Calculated properties

Q: What does PBEsol ΔSCF on r2SCAN+rVV10 geometries give for an S atom (in a molecule with no bond to the surface; bonded to H and C; accepting an H bond from O, donating an H bond to O) of intact adsorbed PhSH on hydroxylated α-Al2O3(0001) (15.3 bridging OH/nm²) (coverage = 0.73/nm2) (remark: its lab check passed, but had no case like this)?
A: The E_B(S 2p3/2) (adsorbate-free surface E_vac = 0, calibrated to one experimental line) is 167.89 eV.

Q: What does PBEsol ΔSCF on r2SCAN+rVV10 geometries give for an S atom (in SH; bonded to H, and to Zn of the surface) of the adsorbed product of the step OH* + H2S → SH* + H2O on hydroxylated wurtzite ZnO(0001) with a bridging OH density of 5.6 × 10¹⁴ cm⁻² (coverage = 0.92/nm2) (remark: its lab check passed, but had no case like this; the slab has an unscreened polarization field; the slab's own field lowers the top's lines by roughly 0.2 eV against the substrate's; the product may have lower forms)?
A: The E_B(S 2p3/2) (adsorbate-free surface E_vac = 0, calibrated to one experimental line) is 164.95 eV.

Task: estimate the r2SCAN ΔSCF on r2SCAN+rVV10 geometries result for an S atom (in SH; bonded to H, and to Hf of the surface; accepting 2 H bonds from O) of reacted H2S (split into SH (on Hf) and H (on O)) on hydroxylated monoclinic HfO2(-111), with 2.3 terminal OH, 2.3 bridging OH and 2.3 H2O per nm² (coverage 0.76 per nm²) (remark: its lab check passed, but had no case like this; other products may be lower).
Answer: E_B(S 2p3/2) (adsorbate-free surface E_vac = 0, calibrated to one experimental line) 166.33 eV

Q: What does r2SCAN ΔSCF on r2SCAN+rVV10 geometries give for an S atom (bonded to H and C, and to Ti of the surface; donating an H bond to O) of intact adsorbed EtSH on chlorinated rutile TiO2(110), with 2.6 terminal Cl and 2.6 bridging Cl per nm² (coverage = 0.87/nm2) (remark: its lab check passed, but had no case like this)?
A: The E_B(S 2p3/2) (adsorbate-free surface E_vac = 0, calibrated to one experimental line) is 169.38 eV.